DFT results

| Formula | Space group | System | Functional | Result |
|---|---|---|---|---|
| Mn2Pd3Au6 | C2/m | - | PBEsol+SOC | density of states within about 0.4 eV of the Fermi level 0.406 states/eV per atom; largest spin moment on one atom 3.910 μB; largest orbital moment on one atom, in size 0.013 μB |
| Cd7YSe8 | No. 42 | dopants on nearby sites | TM | density of states within about 0.4 eV of the Fermi level 0.154 states/eV per atom |
| GaAg3Ba4 | No. 25 | neutral vacancy on the Ag sublattice (VAg) (site 1 of 3), 32-site supercell | r2SCAN+D4 | density of states within about 0.4 eV of the Fermi level 0.808 states/eV per atom |
| Y4SiAs2Se | No. 119 | - | HSE06 hybrid DFT | density of states within about 0.4 eV of the Fermi level 0.119 states/eV per atom |
| Pt2Al3 | P-3m1 | Ti substituting for Pt, 1 in 18 | optB88-vdW | density of states within about 0.4 eV of the Fermi level 0.289 states/eV per atom |
| BiInTi6 | No. 200 | - | BEEF-vdW | density of states within about 0.4 eV of the Fermi level 1.539 states/eV per atom |
| La2Ni3Ga2 | P21/m | neutral Ni vacancy (6-fold site), 28-atom cell | DFT (PBEsol) | density of states within about 0.4 eV of the Fermi level 0.669 states/eV per atom |
| AlNb2Sb3 | No. 115 | - | OFR2 | density of states within about 0.4 eV of the Fermi level 0.281 states/eV per atom |
| In2ZnTi9 | No. 123 | neutral vacancy on the Ti sublattice (VTi) (site 3 of 4), 24-site supercell | EV93 | density of states within about 0.4 eV of the Fermi level 1.270 states/eV per atom |
| SnSr2Ge2 | No. 127 | - | HSE06 hybrid DFT | density of states within about 0.4 eV of the Fermi level 0.366 states/eV per atom |
| Y2GaSnGe | P21/m | Cd substituting for Ga, 1 in 6 | HSE06 hybrid DFT | density of states within about 0.4 eV of the Fermi level 0.436 states/eV per atom |
| Ta2ZrC3 | No. 139 | neutral vacancy on the Zr sublattice (VZr), 30-site supercell | DFT (PBEsol) | density of states within about 0.4 eV of the Fermi level 0.271 states/eV per atom |
| In6Al7 | R-3m | neutral Al vacancy (12-fold site), 26-atom cell | HSE06 hybrid DFT | density of states within about 0.4 eV of the Fermi level 0.362 states/eV per atom |
| NiLa5Te2 | No. 55 | - | HISS | density of states within about 0.4 eV of the Fermi level 0.897 states/eV per atom |
| Ti3HfGe2Si6 | No. 5 | Ge-site As (AsGe) (10-fold site), 1 of 6 replaced | SOGGA11 | density of states within about 0.4 eV of the Fermi level 0.345 states/eV per atom |
| GaNi2S3 | No. 9 | neutral vacancy on the S sublattice (VS) (site 3 of 3), 36-site supercell | r2SCAN meta-GGA | density of states within about 0.4 eV of the Fermi level 0.818 states/eV per atom |